DFT results

amorphous Ta2O5 with 4.7 OH per nm², carrying the product of O-H* + MoF6 → O-MoF5* + HF, H2 adsorbed, 1.27 nm² cell / rev-vdW-DF2//r2SCAN+rVV10 (remark: not checked against measurements; one patch of a glass that a learned potential made; the precursor's own reaction is doubtful; the slab has a lower form) / molecular adsorption energy (negative if bound) -0.08 eV
amorphous SiO2 with 4.1 OH per nm², MoCl5 adsorbed on a full inhibitor layer of methanesulfonic acid (bound by MeSO3H + OH* → CH3SO3* + H2O; 3.4 per nm²), 1.45 nm² cell / HSE06-D3(BJ)//r2SCAN+rVV10 (remark: not checked against measurements; one patch of a glass that a learned potential made; the slab has a lower form) / molecular adsorption energy (negative if bound) -0.81 eV
amorphous Si3N4 slab terminated by F (4.3 per nm²) and NH (4.3 per nm²), butanethiol adsorbed, 1.16 nm² cell / optB88-vdW//r2SCAN+rVV10 (remark: not checked against measurements; one patch of a glass that a learned potential made; the slab has a lower form) / molecular adsorption energy (negative if bound) -0.84 eV
a-Al2O3 with a surface OH coverage of 7.2 per nm², bis(ethylbenzene)molybdenum adsorbed on a full inhibitor layer of (dimethylamino)trimethylsilane (bound by SiMe3(NMe2) + H* → SiC3H9* + C2H7N; 2.7 per nm²), less one molecule per cell,, 1.11 nm² cell / r2SCAN+rVV10 (remark: not checked against measurements; crowded by its periodic images; one patch of a glass that a learned potential made; the slab has a lower form) / molecular adsorption energy (negative if bound) -0.95 eV
bare Mo(110), MoO2Cl2 adsorbed on a full inhibitor layer of benzenethiol (bound by PhSH → C6H5* + S* + ½ H2; 2.0 per nm²), 1.54 nm² cell / optB88-vdW//r2SCAN+rVV10 (remark: not checked against measurements) / molecular adsorption energy (negative if bound) -1.95 eV
W(110) (clean surface), tricarbonyl(trimethylenemethane)ruthenium adsorbed on a full inhibitor layer of pyridine (bound by pyridine → C5H4N* + ½ H2; 4.7 per nm²), 1.48 nm² cell / rev-vdW-DF2//r2SCAN+rVV10 (remark: not checked against measurements) / molecular adsorption energy (negative if bound) -0.40 eV
Co(0001) precovered with one monolayer of H in threefold fcc hollows, butanethiol adsorbed, 0.84 nm² cell / r2SCAN+rVV10 (remark: not checked against measurements) / molecular adsorption energy (negative if bound) -0.58 eV
Cu(111) (clean surface), SiH3(NSi2H6) adsorbed, 0.88 nm² cell / rev-vdW-DF2//r2SCAN+rVV10 (remark: this method missed its lab check on desorption) / molecular adsorption energy (negative if bound) -0.59 eV
a-HfO2 with a surface OH coverage of 6.7 per nm², HfI4 adsorbed on a full inhibitor layer of butanethiol (bound by BuSH + OH* → C4H9S* + H2O; 3.3 per nm²), less one molecule per cell,, 1.19 nm² cell / r2SCAN+rVV10 (remark: not checked against measurements; one patch of a glass that a learned potential made) / molecular adsorption energy (negative if bound) -1.59 eV
Ru(0001) (clean surface), (1-ethyl-1,4-cyclohexadiene)(ethylbenzene)ruthenium adsorbed on a full inhibitor layer of acetic acid (bound by AcOH → C2H3O2* + ½ H2; 7.6 per nm²), 1.57 nm² cell / optB88-vdW//r2SCAN+rVV10 (remark: not checked against measurements) / molecular adsorption energy (negative if bound) -0.68 eV
Si(100)-(2×1), with one H on each dimer atom, PH3 adsorbed, 1.18 nm² cell / ωB97M-V//r2SCAN+rVV10 (remark: not checked against measurements) / molecular adsorption energy (negative if bound) -0.28 eV
bare TiN(100) surface, hydridodimethylaluminium adsorbed, 1.16 nm² cell / rev-vdW-DF2//r2SCAN+rVV10 (remark: not checked against measurements) / molecular adsorption energy (negative if bound) -2.23 eV
amorphous MoO3 with an OH density of 4.1 nm⁻², as a model of native Mo oxide, RuO4 adsorbed, 1.46 nm² cell / ωB97M-V//r2SCAN+rVV10 (remark: not checked against measurements; one patch of a glass that a learned potential made) / molecular adsorption energy (negative if bound) -0.53 eV
model Ru native oxide: disordered RuO2 overlayer on Ru(0001), 3.8 OH per nm², tricarbonyl(trimethylenemethane)ruthenium adsorbed on a full inhibitor layer of butanethiol (bound by BuSH + OH* → C4H9S* + H2O; 3.8 per nm²), 1.57 nm² cell / rev-vdW-DF2//r2SCAN+rVV10 (remark: not checked against measurements; its electronic state is in doubt; one patch of a glass that a learned potential made) / molecular adsorption energy (negative if bound) -0.53 eV
clean (001) surface of C54-TiSi2, HfCl4 adsorbed on a full inhibitor layer of bis(dimethylamino)dimethylsilane (bound by SiMe2(NMe2)2 → SiC4H12N* + C2H6N*; 1.3 per nm²), less one molecule per cell,, 1.57 nm² cell / rev-vdW-DF2//r2SCAN+rVV10 (remark: not checked against measurements; includes a rearrangement of the surface; its electronic state is in doubt; the slab has a lower form) / molecular adsorption energy (negative if bound) -3.62 eV